formula	case	method	remark	result
distorted cubic TaN(100), bare	(dimethylamino)trimethylsilane adsorbed, in-plane cell area 1.54 nm²	r2SCAN+rVV10	a structure isn't fully relaxed; the ideal slab's distortion is peculiar to this cell	change in the cell's dipole moment on adsorption (positive if its positive end points outward) 0.71 e Å; work-function shift on adsorption -0.86 eV; ZPVE contribution to the adsorption energy 0.07 eV; adsorption entropy ΔS_ads at 250 °C and 1 bar, harmonic approximation -226 J/(mol K)
Si(100)-(2×1), with one H on each dimer atom, carrying the product of Si-H* + MoO2Cl2 → Si-MoO2Cl* + HCl (with one of its O inserted into a bond of the surface)	H2 adsorbed, 1.18 nm² cell	r2SCAN+rVV10	the precursor's own reaction is doubtful	change in the cell's dipole moment on adsorption (positive if its positive end points outward) 0.05 e Å; ZPVE contribution to the adsorption energy 0.16 eV; adsorption entropy ΔS_ads at 250 °C and 1 bar, harmonic approximation -126 J/(mol K)
amorphous Si3N4 with 4.3 NH2 and 4.3 NH per nm², carrying the product of N-H* + Ru(acac)3 → N-Ru(acac)2* + Hacac	H2 adsorbed, in-plane cell area 2.33 nm²	r2SCAN+rVV10	one patch of a glass that a learned potential made; the slab has a lower form	change in the cell's dipole moment on adsorption (positive if its positive end points outward) -0.01 e Å; ZPVE contribution to the adsorption energy 0.05 eV; adsorption entropy ΔS_ads at 250 °C and 1 bar, harmonic approximation -73 J/(mol K)
TiN(111), with a full layer of O in the places of the next N, and H on one O in three	(1,3-cyclohexadiene)(p-cymene)ruthenium adsorbed, 0.93 nm² cell	r2SCAN+rVV10	crowded by its periodic images	change in the cell's dipole moment on adsorption (positive if its positive end points outward) 0.00 e Å; work-function shift on adsorption 0.00 eV; ZPVE contribution to the adsorption energy 0.03 eV; adsorption entropy ΔS_ads at 250 °C and 1 bar, harmonic approximation -201 J/(mol K)